Calculated properties

312 MAX phase Ti₃GeC₂(101̄0) surface by r2SCAN (remark: on (10−10), next to C and Ti) => r2SCAN activation energy for dissociation of adsorbed H₂ 0.56 eV, kinetic barrier to dissociative adsorption of H₂ gas with the r2SCAN meta-GGA 0.375 eV, r2SCAN dissociative adsorption energy of H₂ (adjacent fragments) 0.23 eV, r²SCAN transition state energy for dissociative chemisorption of H₂ 0.38 eV
praseodymium copper antimonide (PrCuSb₂) (P4/nmm), (102) slab by r2SCAN (remark: on (102), nearest to Pr and Sb) => r2SCAN activation energy for dissociation of adsorbed H₂ 0.77 eV, kinetic barrier to dissociative adsorption of H₂ gas with the r2SCAN meta-GGA 0.631 eV, r2SCAN dissociative adsorption energy of H₂ (adjacent fragments) 0.40 eV, r²SCAN transition state energy for dissociative chemisorption of H₂ 0.63 eV
gadolinium beryllium silicide (Gd₂BeSi₃) (Fmmm), (111) slab by r2SCAN (remark: on (111), next to Gd) => r2SCAN activation energy for dissociation of adsorbed H₂ 0.28 eV, kinetic barrier to dissociative adsorption of H₂ gas with the r2SCAN meta-GGA 0.094 eV, r²SCAN transition state energy for dissociative chemisorption of H₂ 0.09 eV
Lu₃Tl intermetallic (P6₃/mmc), (101̄0) slab by r2SCAN (remark: on (10−10), next to Lu) => r2SCAN activation energy for dissociation of adsorbed H₂ 0.08 eV, r2SCAN dissociative adsorption energy of H₂ (adjacent fragments) -1.40 eV, r²SCAN transition state energy for dissociative chemisorption of H₂ -0.08 eV